Calculated properties

A C atom (bonded to 2 C and N) of intact adsorbed aniline on pristine monoclinic HfO$_2$(-111) (coverage 0.76 per nm²) was studied in HSE06 ΔSCF on r2SCAN+rVV10 geometries (remark: its lab check passed, but had no case like this), where its E$_B$(C 1s) (adsorbate-free surface E$_{vac}$ = 0, calibrated to one experimental line) equals 291.37 eV.
the gas-phase unimolecular decomposition of the GaH(NH$_2$)$_2$ cation to the GaH(NH$_2$) cation and neutral NH$_2$ was studied in ωB97M-V//ωB97X-D3(BJ) (remark: not checked against measurements), where its dissociation energy at 0 K equals 1.70 eV.
side-chain bond scission in cyclo[C(C(CH$_2$)(CH$_3$))CHCHC(CH$_3$)CHCH]* to form cyclo[C(C(CH$_2$)$_2$)CHCHC(CH$_3$)CHCH]* and H* on Ru(10-15) was studied in harmonic transition-state theory on rev-vdW-DF2 (remark: this method missed its lab check on barriers), where its log10(k$_f$/s⁻¹) at 200 °C equals 10.5, its log10(k$_f$/s⁻¹) at 300 °C equals 10.9, its log10(k$_f$/s⁻¹) at 400 °C equals 11.2, its log₁₀(k_−1/s⁻¹), reverse step, per site with θ = 1 for each reacting adsorbate, T = 300 °C equals 6.2 and its log10 of the probability of reaction per surface impingement from the gas at 300 °C equals 0.0.
Within HSE06 on r2SCAN geometries, an O atom (bonded to 2 In and 1 Zn; 1.56 Å from the defect) at an O vacancy holding two H (charge +2; as one H on metal and a hydroxyl; the missing O was bonded to 1 In, 1 Ga and 1 Zn; nearest metals Zn at 1.7 Å, Ga at 2.0 Å, In at 2.8 Å, Zn at 3.3 Å and Zn at 3.3 Å) in non-crystalline In–Ga–Zn oxide with [In]:[Ga]:[Zn] = 5:1:6 (remark: such values missed their lab check; a learned potential made the glass) is found to have an electric quadrupole coupling constant C_Q of the O-17 nucleus of 2.59 MHz.
tetragonal (P42/nmc) Hf0.5Zr0.5O2 with Gd on 12.5% of the cation sites and compensating vacancies on 3.12% of the O sites (clamped to the polar phase's (111) plane at -2% biaxial strain, in its own lowest orientation, one quasi-random Hf14Zr14Gd4O62 cell) was studied in DFT (r2SCAN) (remark: not checked against measurements; the tetragonal cell is distorted, and is tetragonal only on average; nearer to cubic than to tetragonal), where its mean electronic dielectric constant equals 4.81.
Within DLPNO-CCSD(T)/CBS//B3LYP-D4 plus ωB97M-V/SMD solvation with no outer waters and a literature proton hydration energy, CH$_6$N⁺ = CH$_5$N + H⁺ in aqueous solution (ligand, in any protonation state: methylamine) (remark: the same calculation in ωB97M-V/SMD missed its lab check; the method's mean absolute error on like measurements is 3.2 log units) is found to have a pKa (25 °C) of 9.8.
Within PBE0-D3(BJ), the gas-phase reaction Si2H6 → SiH3SiH2 + H (remark: not checked against measurements) is found to have a reaction enthalpy at 298 K of 353.7 kJ/mol and a reaction entropy change, ΔS$_r$, at 298 K and 1 bar of 133 J/(mol K).
Within harmonic transition-state theory on optB88-vdW//rev-vdW-DF2, the reaction SiC* → C* + Si* on Si-terminated MnP-type RhSi(011) (axes b < a < c) (remark: the same calculation in rev-vdW-DF2 missed its lab check on barriers; the surface itself rearranges) is found to have a log10(k$_f$/s⁻¹) at 200 °C of 8.6, a log10(k$_f$/s⁻¹) at 300 °C of 9.4 and a log10(k$_f$/s⁻¹) at 400 °C of 9.9.
wurtzite Al$_{0.75}$Sc$_{0.25}$N in which Ca replaces 2.08% of the cations and O replaces 2.08% of the anions (stress-free, one quasi-random Al35Sc12CaN47O cell) was studied in DFT-PBEsol (remark: not checked against measurements), where its a-axis length equals 3.237 Å and its c-axis lattice parameter equals 5.003 Å.
Within DFT (r2SCAN), interstitial F in wurtzite BeO (P63mc) is found to have a Q$_{Bader}$(F), q = +1 of -0.93 e and a Q$_{Bader}$(F), q = -1 of -0.97 e.
The reaction O-[C3H9Si]* + HfCp(OMe)3 → O-Hf(C5H5)(OMe)2* + [C3H9Si]OMe (HfCp(OMe)3 = (cyclopentadienyl)trimethoxohafnium) at a full inhibitor layer of (dimethylamino)trimethylsilane (bound by SiMe3(NMe2) + H* → SiC3H9* + C2H7N; 2.8 per nm²), less one molecule per cell, on amorphous SiO2 with 4.1 OH per nm² (1.45 nm² cell) was studied in rev-vdW-DF2//r2SCAN+rVV10 (remark: not checked against measurements; an unconfirmed saddle; one patch of a glass that a learned potential made; the slab has a lower form), where its transition-state energy referenced to the reactants at infinite separation equals 1.29 eV and its barrier height measured from the adsorbed state equals 1.89 eV.
Within DFT (r2SCAN), wurtzite GaN with Lu on 16.7% of the cation sites ((0001) film at -2% biaxial strain, one quasi-random Ga40Lu8N48 cell, single domain) (remark: the same calculation in r2SCAN+rVV10 missed its lab check) is found to have an out-of-plane d$_{33}$,f of a substrate-clamped film of 2.22 pm/V.
Within DFT (r2SCAN), C bound to the Cu vacancy in tetragonal copper dialuminide (CuAl$_2$) (I4/mcm, no. 140) (C next to 5 Al, including the vacancy's formation, C taken from diamond, removed Cu referred to the pure element) (remark: not checked against measurements) is found to have an energy of solution ΔE$_{sol}$ (ZPE not included) of 1.87 eV.
free-electron attachment to vapor-phase SbCl$_3$(NH$_3$) releasing one chlorine atom and leaving SbCl$_2$(NH$_3$)⁻ as a loosely bound adduct of its fragments was studied in ωB97M-V//ωB97X-D3(BJ) (remark: not checked against measurements; a ground state's spin is unsure), where its thermochemical threshold at 0 K equals 1.59 eV.
MoF6 adsorbed on a full inhibitor layer of butylphosphonic acid (bound by BuPO3H2 + OH* → PC4H10O3* + H2O; 5.4 per nm²), less one molecule per cell, on a-Al$_2$O$_3$ (7.2 OH/nm²) (1.11 nm² cell) was studied in transition-state theory on HSE06-D3(BJ)//r2SCAN+rVV10 (remark: not checked against measurements; one patch of a glass that a learned potential made; the reference layer relaxed to a lower form; the slab has a lower form; with estimated vibrations), where its activation energy of non-dissociative desorption at 400 °C (Arrhenius) equals 0.75 eV, its log10(k$_{des}$/s⁻¹) for molecular desorption at 250 °C equals 8.0, its log10(k$_{des}$/s⁻¹) for molecular desorption at 400 °C equals 9.7 and its log10(k$_{des}$/s⁻¹) for molecular desorption at 550 °C equals 10.7.
atomic N adsorbed on TiN(111), with a full layer of O in the places of the next N (coverage 1.08 per nm²) was studied in vdW-DF2 (remark: an idealized termination; a bond of the surface opens), where its shortest N_ads–Ti_surf bond distance equals 2.02 Å.
The reaction Ru(tmm)(CO)3 → C7H5O3Ru* + H* (by C-H scission; Ru(tmm)(CO)3 = tricarbonyl(trimethylenemethane)ruthenium) at a full inhibitor layer of butanal (bound by butanal → C4H7O* + ½ H2; 5.9 per nm²) on clean (110) facet of Mo (1.54 nm² cell) was studied in rev-vdW-DF2//r2SCAN+rVV10 (remark: not checked against measurements; a higher saddle may lie on the way; an unconfirmed saddle; the inhibitors move aside, over an unknown barrier), where its transition-state energy referenced to the reactants at infinite separation equals 3.18 eV, its barrier height measured from the adsorbed state equals 3.56 eV and its change in transition-state energy on inhibition, inhibited minus uninhibited, most favourable site on each surface equals 7.79 eV.
Within rev-vdW-DF2, the surface reaction CH$_3$NCH$_2$_ads → CH$_3$NCH_ads + H_ads on Al$_3$Sc(111), Al/Sc termination is found to have a breaking C-H bond distance at the TS of 1.62 Å, a magnitude of the TS imaginary frequency with the slab atoms held fixed of 858 cm^-1, a net Bader charge of the adsorbate at the transition state of -1.75 e and a ΔE$_{ZPE}$‡ for the forward reaction of -0.13 eV.
a wurtzite GaN(0001) film sandwiched between Nb-terminated NbN(111) electrodes under short-circuit conditions (8 cation planes thick, rock-salt NbN strained to fit the film, single domain) was studied in r2SCAN+rVV10 (remark: not checked against measurements; an interface reacted; a band edge is near the Fermi level in r2SCAN+rVV10, so carriers may spill into the film), where its out-of-plane electric field in the film (negative when opposite to the polarization) equals -2.6 MV/cm.
The initial uptake of tricarbonyl(1,3-cyclohexadiene)ruthenium after the inhibitor (dimethylamino)trimethylsilane (100 Pa; a full layer wherever it stays) on pristine Ru(0001) compared to a-SiO$_2$ with a surface OH density of 4.1 per nm² (precursor at 10 Pa) was studied in transition-state theory on rev-vdW-DF2//r2SCAN+rVV10 (no better than guessing on published processes) (remark: this method missed its lab check on sticking probabilities; first steps on ideal surfaces, not a film's selectivity; one patch of a glass that a learned potential made; the limits are for a further step that takes 1 s or no time; the slab has a lower form; this approach missed its lab check on selectivity; uptake on Ru(0001) is rough; uptake on SiO2 is rough), where its lower bound on log10 of the ratio of uptake rates, Ru(0001) to SiO$_2$, at 150 °C equals 22.5, its lower bound on log10 of the ratio of uptake rates, Ru(0001) to SiO$_2$, at 250 °C equals 17.8, its orders of magnitude by which uptake on Ru(0001) is faster than on SiO$_2$ at 150 °C, upper limit equals 53.6 and its orders of magnitude by which uptake on Ru(0001) is faster than on SiO$_2$ at 250 °C, upper limit equals 43.3.
An O atom (neighbours Zn at 1.89 Å (which has 4 O), In at 2.14 Å (6 O), Zn at 2.20 Å (5 O), In at 2.21 Å (6 O)) in a-InGaZnO$_4$ (defect-free, quenched sample 3) was studied in HSE06 ΔSCF on r2SCAN geometries (remark: not checked against measurements; a learned potential made the glass), where its ΔBE(O 1s) relative to the O mean in the defect-free film equals -0.70 eV.
The reaction Si-CH3 + H2 → Si-H + CH4 of one molecule with one Si-CH3 bond in porous organosilicate glass (SiCOH) with two methyl groups to three Si (modelled as Si27C18O45H54) (mean over 3 typical bonds) was studied in PBE0-D3(BJ) on r2SCAN+rVV10 geometries (remark: the same calculation in r2SCAN+rVV10 missed its lab check on reaction energies; the glass is a bond-switching model), where its reaction energy ΔE (from the isolated molecule and bare glass, byproduct released as gas, negative if favorable) equals -0.04 eV.
Within r2SCAN-D4//ωB97X-D3(BJ), the gas-phase reaction e + PO$_2$F → POF + O⁺ + 2e (remark: not checked against measurements) is found to have a thermochemical threshold at 0 K of 18.58 eV.
Within transition-state theory on HSE06-D3(BJ)//r2SCAN+rVV10, the reaction Mo(cht)(CO)3 → Mo(cht)(CO)2* + CO (Mo(cht)(CO)3 = tricarbonyl(cycloheptatriene)molybdenum) at a full inhibitor layer of butanal (bound by butanal → C4H8O*; 0.9 per nm²) on amorphous Si$_3$N$_4$ film surface with NH$_2$ and NH site densities of 4.3 and 4.3 nm⁻², respectively (1.16 nm² cell, gas at 10 Pa) (remark: not checked against measurements; an unconfirmed saddle; its edge-sharing tetrahedra may be unusually reactive; one patch of a glass that a learned potential made; the slab has a lower form; with estimated vibrations) is found to have an Arrhenius E$_a$ of the reaction from the adsorbed state at 250 °C of 1.45 eV, a log k (base 10, k in s⁻¹) for the surface reaction from the adsorbed state at 250 °C of -1.5, a log10 of the backward rate constant (s⁻¹) at 250 °C of 4.5 and a log10 of the reaction probability per impingement at T = 250 °C of -10.8.
β-Ga$_2$O$_3$:Si (C2/m, [Si] = 9.5×10²⁰ cm⁻³, on 2.5% of Ga sites) (periodic array of neutral dopants, site beside 4 O, at the undoped r2SCAN lattice, no spin-orbit coupling) was studied in TASK on r2SCAN geometries (remark: not checked against measurements), where its E$_F$ − E$_{CBM}$ of the pure host at equal electron concentration with a homogeneous compensating background charge equals 0.976 eV.
A Se–H defect pair ($\mathrm{Se_{Si}}$–$\mathrm{H_{i}}$) in diamond cubic silicon (Fd-3m, no. 227) (net spin 0 μB at charge +1 and 1 μB at charge 0) was studied in HISS (remark: depends on the cell's size), where its configuration coordinate displacement ΔQ for the +1/0 transition equals 0.63 amu^½ Å and its max. atomic displacement, +1/0 equals 0.04 Å.
Within ωB97M-V//ωB97X-D3(BJ), the gas-phase dissociation MoO(OMe)2⁻ → Mo(OMe)2 + O⁻ (remark: not checked against measurements; unsure, as CCSD(T) disagrees; a ground state's spin is unsure) is found to have a dissociation energy at 0 K of 6.24 eV.
Within DFT (r2SCAN), an O atom (of a hydroxyl; neighbours Ga at 1.94 Å (which has 5 O), Ga at 1.97 Å (5 O); H at 0.968 Å; 0.97 Å from the defect) at interstitial H (charge +1; as a hydroxyl; nearest metals Ga at 2.4 Å, Ga at 2.5 Å, Ga at 3.0 Å, Ga at 3.3 Å and Ga at 3.4 Å) in amorphous Ga2O3 (remark: not checked against measurements; a learned potential made the glass; without the cell's charged background, about 0.2 eV higher per unit of positive charge; with the core hole its sign may differ) is found to have an O 1s BE shift (initial state only) vs. mean O BE of the defect-free film of 0.94 eV and an O 1s binding energy shift in the initial-state approximation, relative to the same atom without the defect of 1.39 eV.
the Σ = 3 [1-10] (55-7)//(-1-13) asymmetrical tilt boundary in NaCl-type MgO was studied in DFT (r2SCAN) (remark: not checked against measurements), where its reversible work of separation into plain, relaxed crystal faces equals 5.11 J/m^2 and its Griffith work of fracture of the perfect crystal on the boundary planes equals 7.58 J/m^2.
the gas-phase reaction Si(OMe)3(SMe) → Si(OMe)3 + SMe was studied in ωB97M(2)//PBE0-D3(BJ) (remark: not checked against measurements), where its bond strength as the dissociation enthalpy at T = 298 K equals 392.8 kJ/mol.
Within RPBE//rev-vdW-DF2, SiI* dissociation to I* + Si* over Si-terminated NbSi$_2$(10-12) (remark: a pose with a barely broken bond is lower; the saddle is mainly another motion than the bond's breaking) is found to have a transition-state energy relative to the adsorbed reactant of 0.56 eV.
Within DFT-PBEsol, the perovskite phase of BaSnO$_3$ ((110) film at +2% biaxial strain, space group Ibam, pseudocubic axes a ≤ b) (remark: the same calculation in r2SCAN+rVV10 missed its lab check; its symmetry isn't settled; r2SCAN+rVV10 missed a lab check of how strain shifts anatase's soft mode) is found to have a soft phonon frequency for polarization along a of 105 cm^-1, a soft-mode frequency (E ∥ b) of 105 cm^-1 and a soft-mode frequency along the c axis of 122 cm^-1.